When the reaction Hf(MeCp)2Me2 → Hf(MeCp)2Me* + Me* (Hf(MeCp)2Me2 = dimethylbis(methylcyclopentadienyl)hafnium) on amorphous TiO2 with 4.1 OH/nm² (slab cell with a surface area of 1.46 nm²) is calculated with optB88-vdW//r2SCAN+rVV10 (remark: not checked against measurements; one patch of a glass that a learned potential made; the path runs on past a lower product), the ΔE_rxn (separated reactants → adsorbed products) is -1.22 eV.

When the gas-phase reaction ReF → Re + F is calculated with a collision-limit estimate on ωB97M-V//PBE0-D3(BJ) (remark: not checked against measurements; a ground state's spin is unsure), the log10 k∞ (s⁻¹), upper bound, 200 °C is -29.8, the log10 k∞ (s⁻¹), upper bound, 300 °C is -22.0 and the log10 k∞ (s⁻¹), upper bound, 400 °C is -16.5.

When the reaction HfF2(OH)(g) + e⁻ → HfF2⁺(g) + OH(g) + 2e⁻ is calculated with r2SCAN-D4//ωB97X-D3(BJ) (remark: not checked against measurements), the 0 K thermochemical threshold energy is 13.19 eV.

We ran DD-PBE0 on substitutional F on the O site in amorphous In-Ga-O (In:Ga = 1:2) (at an O site with original Ga–O bonds of 1.89 and 2.10 Å and In–O bonds of 2.21 and 2.24 Å, EF at the CBM, referenced to ½F2 and ½O2) (remark: a learned potential made the glass; not checked against measurements; one site in one model; includes a lasting rearrangement of the glass) and found that its formation energy in charge state -1 is -0.02 eV.

We ran HSE06 on r2SCAN geometries on an O atom (bonded to 2 In and 1 Zn; 2.16 Å from the defect) at interstitial H (charge +1; as a hydroxyl; nearest metals Ga at 2.4 Å, In at 2.7 Å, Zn at 2.9 Å, In at 2.9 Å and Zn at 3.2 Å) in underdense amorphous InGaZnO4 of density 4.75 g/cm³ (remark: such values missed their lab check; a learned potential made the glass) and found that its C_Q(¹⁷O) is -3.62 MHz.

We ran PBEsol + Boltzmann transport with a constant mean free path on Hf3Sb (No. 82) (r2SCAN lattice parameters and atomic positions) (remark: the same calculation in r2SCAN missed its lab check; so anisotropic that a polycrystal's value can lie far from the mean) and found that its Hall carrier density at 295 K from the absolute value of the average Hall coefficient is 1.52 ×10²² cm⁻³ and its μH/λ at 295 K (mean free path λ in nm) is 0.921 cm²/(V s).

We ran harmonic transition-state theory on r2SCAN+rVV10//rev-vdW-DF2 on the NbBr5* + Si* -> NbBr4* + SiBr* step on the Si-terminated NbSi2(10-12) slab (remark: the same calculation in rev-vdW-DF2 missed its lab check on barriers; further bonds break past the saddle) and found that its 200 °C forward rate constant per site at unit coverages, log10(k/s⁻¹) is 7.8, its 300 °C forward rate constant per site at unit coverages, log10(k/s⁻¹) is 8.7, its 400 °C forward rate constant per site at unit coverages, log10(k/s⁻¹) is 9.3 and its log10 of the reverse reaction rate per site in s⁻¹ at unit coverages and 300 °C is -0.1.

We ran PBEsol ΔSCF on r2SCAN geometries on a pair made of substitutional C on the Si site and interstitial K in alpha-quartz silicon(IV) oxide (No. 154) (charge +1, atom: C with 4 O at 1.36 to 1.43 Å and 1 K at 2.95 Å, part of the defect) (remark: such values missed their lab check) and found that its ΔEB(C 1s) relative to C_Si (q = 0) is 0.93 eV.

When the gas-phase dissociative electron attachment e⁻ + NsBu2 → CH3CH2CH(CH3)N⁻ + CH3CHCH2CH3 (parent molecule: di-sec-butylaminyl radical) is calculated with ωB97M-V//ωB97X-D3(BJ) (remark: not checked against measurements), the 0 K thermochemical threshold energy is 2.84 eV.

We ran r2SCAN+rVV10 on (111)-oriented polar orthorhombic Hf0.5Zr0.5O2 (space group Pca2_1) between short-circuited (0001)-oriented ruthenium electrodes (6 cation planes thick, ordered alloy, hcp Ru strained to fit the film, abrupt single-domain model, polarization counted from cubic fluorite, with Nb in place of all the outermost cations and 1/2 O added for each outermost cation at its top interface, polarized away from the top interface) (remark: the same calculation in HSE06 missed its lab check) and found that its Φn (P pointing away from the interface) is 1.38 eV, its electron Schottky barrier height with polarization pointing toward the interface is 2.03 eV, its hole injection barrier at the electrode from which the polarization points away is 3.19 eV and its hole barrier Φh at the interface with positive bound polarization charge is 2.53 eV.

When a single Ir adatom on Cl-terminated Si(111) (one Cl per surface Si atom) is calculated with r2SCAN+rVV10 (remark: this method missed its lab check on barriers; it lies within the top layers, so is no ordinary adatom; the saddle lies beneath the surface; may depend on the cell and k-mesh), the activation energy for adatom hopping along the easiest direction is 0.387 eV.

We ran r2SCAN on F at a vacancy trap on the Al sublattice of TiAlN2 (No. 141) (F next to 1 Al and 2 Ti and 4 N, one Ti atom moved from its own site to a site of Al) and found that its d_min(F-Al) is 2.01 Å, its d_min(F-Ti) is 2.06 Å, its d_min(F-N) is 2.09 Å and its d(F–V_Ti) with the vacancy at the nearest ideal Ti site is 0.94 Å.

We ran transition-state theory with Eckart tunneling on PW6B95-D3(BJ)//ωB97X-D3(BJ) on the gas-phase reaction Si(CH3)3(OCH3) + SiH3OH → Si(CH3)3(OSiH3) + CH3OH (second reactant: a molecular model of a lone silanol, in its smallest model; surface modeled: silica) (remark: not checked against measurements) and found that its log10 of the high-pressure-limit rate constant (cm³ molecule⁻¹ s⁻¹) at 100 °C is -30.2, its log10 of the high-pressure-limit rate constant (cm³ molecule⁻¹ s⁻¹) at 200 °C is -27.1, its log10 of the high-pressure-limit rate constant (cm³ molecule⁻¹ s⁻¹) at 300 °C is -25.1 and its log10 of the high-pressure-limit rate constant (cm³ molecule⁻¹ s⁻¹) at 400 °C is -23.6.

We ran r2SCAN on Si on F's site in rhombohedral YOF (R-3m) (remark: this charge state isn't settled) and found that its r_min(Si–O), charge state q = -1 is 1.92 Å, its distance of the Si atom from the lattice site, charge -1 is 1.73 Å, its r_min(Si–Y), charge state q = -2 is 2.54 Å, its distance of the Si atom from the lattice site, charge -2 is 0.27 Å, its r_min(Si–Y), charge state q = -3 is 2.53 Å and its distance of the Si atom from the lattice site, charge -3 is 1.54 Å.

We ran r2SCAN on ZrO2 in the antipolar Pbca structure, dual-substituted on the cation sublattice with 12.5% Y and 12.5% Nb (0 GPa, Zr24Y4Nb4O64 quasirandom supercell, single configuration) (remark: not checked against measurements) and found that its short lattice constant of the pseudocubic cell is 5.058 Å, its intermediate-length cell edge in the pseudocubic setting is 5.116 Å and its largest pseudocubic lattice parameter is 5.274 Å.

We ran optB88-vdW//rev-vdW-DF2 on the reaction Ta((CH3)3CN)(N(CH3)2)2(NH2)* → Ta((CH3)3CN)(HN(CH3)2)(N(CH3)2)(NH)* on N-terminated ε-TaN(10-11) (remark: this method puts whole depositions too far uphill) and found that its ΔE of reaction with adsorbates at infinite separation is -0.43 eV.